Q: What does rev-vdW-DF2 give for Pd substituting for one Si atom at a depth of 4.4 Å in Si-terminated tetragonal MoSi2(112)?
A: The height of the palladium atom over the uppermost atoms of the pristine surface is -4.25 Å, the Pd off-centering distance is 0.14 Å, the nearest Pd–Si separation is 2.52 Å, the nearest Pd–Mo separation is 2.69 Å, the QTAIM charge of Pd is -0.70 e and the maximum host-atom displacement is 0.20 Å.

Task: estimate the rev-vdW-DF2 result for Pd in place of one Si atom in the top plane of the Ni/Si-terminated NiSi(111) surface (axes b < a < c).
Answer: height of the palladium atom over the uppermost atoms of the pristine surface 0.07 Å, Pd off-centering distance 0.41 Å, nearest Pd–Si separation 2.41 Å, nearest Pd–Ni separation 2.53 Å, QTAIM charge of Pd -0.36 e and maximum host-atom displacement 1.07 Å